At the ωB97X-D3(BJ) level, gas-phase abstraction from Al(C2H5)3 by CF3 to form Al(CH3CH)(C2H5)2 and CHF3 shows a Hirshfeld charge of Al in the first product of 0.53 e, a length of the new carbon–hydrogen bond in the second reaction product of 1.10 Å, a second-product Mayer bond order for the newly created C–H bond of 0.99 and a Hirshfeld charge of the carbon atom in the second product of 0.21 e.